1. SrLa2Ag (P4mm), neutral La vacancy (next to 4 Ag, 8 La and 1 Sr), 32-atom cell, from the pure elements: r2SCAN+SOC energy of formation 1.31 eV
2. GST-124 (No. 166), neutral antimony vacancy defect, 28-atom simulation cell, with respect to the elemental phases: PBEsol energy of formation 0.67 eV
3. Ti3Co2Cu3 (P-62m), (10-10) surface, 16.8 Å film: SCAN+rVV10 (remark: doubtful: it includes the strain energy of another functional's geometry) surface energy σ 2.96 J/m²
4. Sc4SiSe3 (I4/mmm), neutral Se vacancy (site 2 of 2), 32-atom cell: MS-PBEl electronic DOS in a window of about ±0.4 eV centered on the Fermi energy 0.410 states/eV per atom
5. Pt4S3Se5 (Pm), sheet, 1 layer: r2SCAN-L calculated E_gap 1.55 eV
6. Mo5 Nb1 W6 (No. 71), (001) surface, 6.7 Å thin film: r2SCAN+SOC WF 4.79 eV
7. Ir1 Pt2 Zn1 (No. 65), neutral zinc-on-platinum antisite defect, 32-atom simulation cell, with respect to the elemental phases: PBEsol energy of formation 0.07 eV
8. Ba1 F5 I1 Sn2 (No. 51), neutral iodine vacancy defect, 36-atom simulation cell, with respect to the elemental phases: PBEsol energy of formation 3.05 eV
9. Sc2Se (P-3m1), neutral O interstitial, 27-atom cell, from the pure elements: r²SCAN energy of formation -5.82 eV
10. Ru1 V1, thin (110)-oriented layer, t ≈ 13 Å, outermost Ru atoms replaced with Cu: PBEsol spin polarization P close to the Fermi level -2.70 %, maximum local spin moment 1.183 μ_B
11. Ag3 Cu1 La2 Sn4 (No. 115), neutral tin vacancy defect (site 3 of 3), 30 atoms/cell: HISS electronic DOS in a window of about ±0.4 eV centered on the Fermi energy 0.323 states/eV per atom
12. 3R-copper indium oxide, molybdenum replacing copper, 1 of 7 replaced: r²SCAN substitution energy E_sub 2.01 eV
13. Mo1 Se2 Te2 W1 (No. 12): vdW-DF (remark: doubtful) average electron effective mass 0.62 m₀
14. NpIrSn (P-62m), (10-10) surface, 12.6 Å film: optPBE-vdW WF 3.53 eV
15. Ba1 Bi2 Li2 Sr1 (No. 12): r²SCAN average volume per atom 31.5 Å^3/atom
16. Nb (P63/mmc), (10-10) surface, 4.7 Å film: r²SCAN electronic DOS in a window of about ±0.2 eV centered on the Fermi energy 1.550 states/eV per atom
17. Ba2TiNbO6 (P4/mmm), neutral Ti interstitial, 30-atom cell: LAK electronic DOS in a window of about ±0.4 eV centered on the Fermi energy 0.290 states/eV per atom
18. Al1 Fe2 Si1 (No. 123), cobalt replacing iron, 1 of 16 replaced: r²SCAN electronic DOS in a window of about ±0.4 eV centered on the Fermi energy 0.750 states/eV per atom
19. SrMgC4 (C2/m): PBEsol average electron effective mass 0.46 m₀
20. B2 ruthenium monosilicide, manganese replacing ruthenium, 1 of 16 replaced: PET-OMat-S (machine-learned potential) substitution energy E_sub 0.37 eV
21. copper metagermanate, chromium replacing copper in a sheet, 1 of 6 replaced: optPBE-vdW calculated energy of the lowest unoccupied state relative to the highest occupied state 0.000 eV
22. Al2 Co3 W1 (No. 123), (110) surface, 7.7 Å thin film: optPBE-vdW electronic DOS in a window of about ±0.2 eV centered on the Fermi energy 0.838 states/eV per atom
23. Mn2ZrWO8 (Cmmm), (010) surface, 10.5 Å film: PBEsol (remark: not the ground state) WF 5.67 eV
24. Al4 As3 In2 P3 (No. 156), gallium replacing indium (next to 3 As and 1 P), 1 of 8 replaced: r2SCAN+D3(BJ)-ATM calculated maximum gap around the Fermi energy 1.423 eV, calculated energy of the lowest unoccupied state relative to the highest occupied state 1.423 eV
25. As1 Cu6 P1 S4 Se4 (No. 38): r²SCAN ΔE_f -0.26 eV per atom
26. ordered Mg0.5Zn0.5Se (No. 33), (010) surface, 8.2 Å thin film: r2SCAN+rVV10 valence band maximum below the vacuum level 6.36 eV
27. CsSnSe3 (P-1), (100) surface, 17.7 Å film: HSE06 valence band maximum below the vacuum level 5.73 eV
28. Cl9 Cs4 I3 Pb4 (No. 6): r²SCAN ΔE_f -1.64 eV per atom
29. Fe1 Na2 O4 Tl1 (No. 10): r2SCAN+rVV10 maximum local spin moment 4.050 μ_B
30. Cd2 Cs1 P2 Rb1 (No. 164), neutral rubidium vacancy defect, 24-atom simulation cell, with respect to the elemental phases: r²SCAN (remark: doubtful) energy of formation 2.16 eV
31. Fe4 Mn1 (No. 69), (001) surface, 9.9 Å thin film: PBEsol WF 5.01 eV
32. cubic BAs (F-43m), (110) surface, 22.0 Å film: PBEsol valence band maximum below the vacuum level 5.07 eV